Simulation summary

LAK with a full core hole on r2SCAN geometries predicts that an O atom (neighbours Ga at 1.85 Å (which has 4 O), Ga at 1.91 Å (5 O), Ga at 2.05 Å (5 O); 2.34 Å from the defect) at an O vacancy (charge +2; the missing O was bonded to 1 In and 2 Ga; nearest metals Ga at 2.1 Å, Ga at 2.3 Å, Ga at 2.5 Å, In at 2.9 Å and Ga at 2.9 Å) in a-In–Ga–Zn–O with cation ratio In:Ga:Zn = 1:4:1 (spectral broadening 1 eV, measured ZnO peak used as the energy calibration standard) (remark: such values missed their lab check; a learned potential made the glass) has an oxygen K-edge photoabsorption onset (defined by σ reaching 0.25 Mb) of 532.25 eV, an O K-edge absorption centroid position in the 528–548 eV window of 538.76 eV, a 1st peak energy in O K-XANES (of 3 peaks) of 534.2 eV, an energy of the 2nd of 3 maxima in the oxygen K-edge X-ray absorption spectrum of 538.1 eV and an oxygen K-edge NEXAFS peak position (3rd peak out of 3) of 540.4 eV.
r2SCAN with a full core hole predicts that an O atom (of a hydroxyl; neighbours In at 2.22 Å (which has 6 O), In at 2.24 Å (7 O), In at 2.35 Å (6 O); H at 0.984 Å; 0.98 Å from the defect) at interstitial H (charge +1; as a hydroxyl; nearest metals Ga at 2.4 Å, In at 2.6 Å, In at 2.7 Å, In at 2.9 Å and Ga at 3.1 Å) in amorphous In-Ga mixed oxide with a molar In-to-Ga ratio of 1:2 (spectral broadening 1 eV, measured ZnO peak used as the energy calibration standard) (remark: such values missed their lab check; a learned potential made the glass) has an oxygen K-edge photoabsorption onset (defined by σ reaching 0.25 Mb) of 533.25 eV, an O K-edge absorption centroid position in the 528–548 eV window of 539.46 eV, a 1st peak energy in O K-XANES (of 4 peaks) of 534.5 eV, an energy of the 2nd of 4 maxima in the oxygen K-edge X-ray absorption spectrum of 536.3 eV, an oxygen K-edge NEXAFS peak position (3rd peak out of 4) of 539.2 eV and an oxygen K-edge absorption peak energy (4th of 4 peaks) of 545.3 eV.